Computed values

orthorhombic IrNiB (space group Fdd2) | r²SCAN | formation energy: -0.2 eV per atom
trigonal TiZr2S6 (space group P-31m) | r2SCAN+rVV10 | formation energy: -1.7 eV per atom
tetragonal PaFr2OF5 (space group I4mm) | r2SCAN+rVV10 | formation energy: -3.5 eV per atom
orthorhombic OsMg2H4 (space group Cmcm) | r2SCANh | formation energy: -0.4 eV per atom
orthorhombic Ni2EuB6 (space group Cmmm) | PBE | formation energy: -0.3 eV per atom
α-NaFeO2-type HfSrN2 (space group R-3m) | HSE06 | formation energy: -1.4 eV per atom
cubic MoSrRa2O6 (space group Fm-3m) | r²SCAN | formation energy: -2.8 eV per atom
CaPtBi (space group F-43m) | r²SCAN | formation energy: -0.8 eV per atom
cubic Si3P4S12 (space group I-43d) | r2SCANh | formation energy: -0.4 eV per atom
NaLiAg2Cl4 (space group P3m1) | r2SCAN+rVV10 | formation energy: -1.4 eV per atom
hexagonal TaInS2 (space group P-6m2) | r2SCAN+rVV10 | formation energy: -1.0 eV per atom
hexagonal ZnCaOS (space group P6_3mc) | r2SCANh | formation energy: -2.1 eV per atom